Calculated properties

crystal & symmetry & system & functional & remark & result & experiment \\
\hline
LaSiBi2 & P4/mmm & on the lattice of LaGeBi2 & r²SCAN+rVV10 & doubtful & density of states within about 0.2 eV of the Fermi level 0.632 states/eV per atom; mean Fermi velocity 6.857 10⁵ m/s & - \\
Ta2Ni3 & P4/nmm & - & SevenNet-l3i5 (machine-learned potential) & - & formation energy -0.3 eV/atom & - \\
C9H7As3 & P-1 & P = 2 GPa & r²SCAN+D3(BJ) & without LO-TO splitting & highest zone-center phonon 3219 cm-1 & - \\
KNaPH & P3m1 & under uniaxial strain of -1.5% in the [11-20] direction & DFT (PBEsol) & - & volume 22 Å³/atom & - \\
tantalum digermanide & Pnma & under uniaxial strain of +1.5% in the [100] direction & HISS & - & calculated band gap 0.0 eV & unstrained TaGe2 (C40, P6222): band gap = 0 eV (a metal, no gap) \\
IrGe & C2/m & - & r2SCAN meta-GGA & - & lowest optical phonon at the zone centre (negative if imaginary) -73.24 cm⁻¹ & - \\
bcc indium metal & - & - & r2SCAN meta-GGA & - & density of states within about 0.2 eV of the Fermi level 0.439 states/eV per atom; elastic constant C11 37.87 GPa; elastic constant C12 43.41 GPa; elastic constant C44 7.87 GPa & - \\
K2CdGeSe3S & Cmm2 & - & HSE06 hybrid DFT & - & calculated band gap 3.0 eV & - \\
CsY2TlS4 & P-6m2 & on the lattice of CsY2TlSe4 & SG4 & - & calculated band gap 2.0 eV & - \\
ordered Ga0.875Al0.125N & Cm & - & mBJ & - & electron effective mass 0.25 m_e & - \\
Re3Ir & Pm-3m & with the lattice vectors of Mn3Ir & BEEF-vdW & - & elastic constant C44 534.5 GPa; Poisson's ratio (Hill average) 0.312; longitudinal speed of sound in a polycrystal 7.268 km/s; transverse speed of sound in a polycrystal 3.799 km/s; elastic Debye temperature 553.2 K & - \\
SnGe4SiN8 & Pm & +3.6% shear strain between [100] and [010] & MACE-MPA-0+D3(BJ) (machine-learned potential) & - & energy relative to the unstrained cell 2.228 meV/atom; shear stress 1.545 GPa & - \\
HfZrVS6 & R3 & on the lattice of HfZrVSe6 & rev-vdW-DF2 & - & density of states within about 0.2 eV of the Fermi level 0.595 states/eV per atom; spin polarisation near the Fermi level 99.49 %; largest spin moment on one atom 1.078 μB & - \\
Cr6Al2GaB6 & C2/m & (100) plane strained biaxially by +1% & r2SCAN meta-GGA & - & volume 9 Å³/atom & - \\
YPd5Al4 & P4/mmm & under uniaxial strain of +0.75% in the [100] direction & HSE06 hybrid DFT & doubtful & density of states within about 0.2 eV of the Fermi level 0.312 states/eV per atom & - \\
α-B2O3 & P3121 & +3% uniaxial strain along [0001] & r2SCAN meta-GGA & doubtful & hole mass (harmonic mean over directions) 3.626 m_e & - \\